First-principles data

With hybrid DFT (HSE06), we obtain for Lu on the Sc site (12-fold site) in Y2Sc2O in P4/mmm (substituted fraction x = 1/12) an average DOS within approximately ±0.4 eV of the Fermi level of 0.757 states/eV per atom.
With hybrid DFT (HSE06), we obtain for a neutral W-site vacancy (site 3 of 4) in W5Mo7 in P2/m (periodic cell with 24 atoms) an average DOS within approximately ±0.4 eV of the Fermi level of 0.424 states/eV per atom.
With hybrid DFT (HSE06), we obtain for S on the N site (next to 3 Mo and 3 V) in TiVMo2N4 in P-6m2 (substituted fraction x = 1/16) an average DOS within approximately ±0.4 eV of the Fermi level of 0.292 states/eV per atom.
With DFT (r2SCAN), we obtain for B on the C site in TaNbCN in P3m1 (substituted fraction x = 1/9) an average DOS within approximately ±0.4 eV of the Fermi level of 0.525 states/eV per atom.
Calculations on fluorite-type PtAl2 with HSEsol yield an average DOS within approximately ±0.4 eV of the Fermi level of 0.337 states/eV per atom.
With hybrid DFT (HSE06), we obtain for a neutral O-site vacancy in Y3InO in P63/mmc (periodic cell with 30 atoms) an average DOS within approximately ±0.4 eV of the Fermi level of 0.782 states/eV per atom.
Calculations on Sb on the Se site (site 7 of 8) in Ta2WMoSe8 in P1 (substituted fraction x = 1/16) with HSE12 (remark: doubtful: the cells may differ in a second way, such as a distortion that only some of them made, so their differences needn't come from the stated change) yield an average DOS within approximately ±0.4 eV of the Fermi level of 0.247 states/eV per atom.
With r²SCAN-L, we obtain for V7Ru in Im-3m an average DOS within approximately ±0.4 eV of the Fermi level of 1.345 states/eV per atom.
With hybrid DFT (HSE06), we obtain for Ru substituting for Fe in Mo2FeB2 in P4/mbm (1 in 6) an average DOS within approximately ±0.4 eV of the Fermi level of 0.358 states/eV per atom, a spin polarisation near the Fermi level of 17.46 %, a net spin magnetization integrated over the cell of 14.72 Bohr magnetons and a largest on-site spin moment of 2.937 Bohr magnetons.
With DFT (r2SCAN), we obtain for WMo2Al8 in C2/m an average DOS within approximately ±0.4 eV of the Fermi level of 0.167 states/eV per atom.
Calculations on neutral antisite Ag on the Zn sublattice (next to 4 Ag, 4 Rh and 6 Zn) in Rh2AgZn3 in P4/mmm (periodic cell with 24 atoms) with r²SCAN+SOC yield an average DOS within approximately ±0.4 eV of the Fermi level of 0.347 states/eV per atom.
With TM, we obtain for Hf substituting for Ti in ε-Ti2N in P42/mnm (12.5% Hf) an average DOS within approximately ±0.4 eV of the Fermi level of 0.489 states/eV per atom.
With DFT (r2SCAN), we obtain for C on the Se site in rocksalt ScSe (substituted fraction x = 1/16) an average DOS within approximately ±0.4 eV of the Fermi level of 0.590 states/eV per atom.
With HSE12s, we obtain for Sc5SnTe5 in C2/m an average DOS within approximately ±0.4 eV of the Fermi level of 0.238 states/eV per atom.
Calculations on a neutral N-site vacancy in Zr4InGeN2 in P-6m2 (periodic cell with 32 atoms) with DFT (PBEsol) yield an average DOS within approximately ±0.4 eV of the Fermi level of 0.500 states/eV per atom.
With TM, we obtain for vanadium on the Ta site in a sheet of TaW2S4Se2 (substituted fraction x = 1/5) an average DOS within approximately ±0.4 eV of the Fermi level of 0.333 states/eV per atom, a spin polarisation near the Fermi level of -2.30 % and a largest on-site spin moment of 0.636 Bohr magnetons.
Calculations on Mn3AlB4 in Pmmm with DFT (PBEsol) yield an average DOS within approximately ±0.4 eV of the Fermi level of 0.515 states/eV per atom, a spin polarisation near the Fermi level of 13.15 % and a largest on-site spin moment of 1.578 Bohr magnetons.
Calculations on a neutral W-site vacancy (site 3 of 3) in TaW5Mo2 in Pbam (periodic cell with 32 atoms) with DFT (r2SCAN) yield an average DOS within approximately ±0.4 eV of the Fermi level of 0.483 states/eV per atom.
With DFT (r2SCAN), we obtain for MgCd3HgO5 in Cm an average DOS within approximately ±0.4 eV of the Fermi level of 0.115 states/eV per atom.
With r²SCAN+rVV10, we obtain for Mg5Ta3N8 in R-3m an average DOS within approximately ±0.4 eV of the Fermi level of 0.152 states/eV per atom.
With hybrid DFT (HSE06), we obtain for YNiGa in Pnma an average DOS within approximately ±0.4 eV of the Fermi level of 0.510 states/eV per atom.
With optPBE-vdW, we obtain for Ru6Al5P in Immm an average DOS within approximately ±0.4 eV of the Fermi level of 0.577 states/eV per atom.
With TM, we obtain for Pd8ZnIn2 in C2/m an average DOS within approximately ±0.4 eV of the Fermi level of 0.499 states/eV per atom.
With DFT (r2SCAN), we obtain for Mn6CoPt in P4/mmm an average DOS within approximately ±0.4 eV of the Fermi level of 1.265 states/eV per atom, a spin polarisation near the Fermi level of 19.33 % and a largest on-site spin moment of 3.021 Bohr magnetons.